{"compound": "amorphous SiO2 with 4.1 OH per nm²", "system": "reaction O-H* + Hf(MeCp)2Me(OMe) → O-Hf(MeCp)2Me* + MeOH (Hf(MeCp)2Me(OMe) = methoxo(methyl)bis(methylcyclopentadienyl)hafnium) at a full inhibitor layer of (dimethylamino)trimethylsilane (bound by SiMe3(NMe2) + H* → SiC3H9* + C2H7N; 2.8 per nm²), 1.45 nm² cell", "method": "r2SCAN+rVV10", "remark": "one patch of a glass that a learned potential made; the slab has a lower form", "Bader net atomic charge of the reacting H at the saddle point [e]": 0.68, "Bader net atomic charge of the reacting Hf at the saddle point [e]": 2.26}
{"compound": "OH-terminated amorphous HfO2 (6.7 OH/nm²)", "system": "reaction O-H* + ZrCp(NMe2)3 → O-Zr(C5H5)(NMe2)2* + HNMe2 (first ligand exchange), 1.19 nm² surface cell", "method": "r2SCAN+rVV10", "remark": "one patch of a glass that a learned potential made", "Bader net atomic charge on the reacting H atom, transition state [e]": 0.56, "Bader net atomic charge on the reacting Zr atom, transition state [e]": 2.37, "Bader net atomic charge on the reacting N atom, transition state [e]": -1.20}
{"compound": "amorphous Si3N4 with 4.3 NH2 and 4.3 NH per 100 Å² of surface", "system": "reaction N-H* + HfCl4 → N-HfCl3* + HCl at a full inhibitor layer of butyltrihydroxysilane (bound by Si(nBu)(OH)3 + NH2* → SiC4H11O3* + NH3; 3.4 per nm²), 1.16 nm² supercell", "method": "r2SCAN+rVV10", "remark": "an unconfirmed saddle; one patch of a glass that a learned potential made; the slab has a lower form", "Bader net atomic charge of the reacting H at the saddle point [e]": 0.40, "Bader net atomic charge of the reacting Hf at the saddle point [e]": 2.62, "Bader net atomic charge of the reacting Cl at the saddle point [e]": -0.51}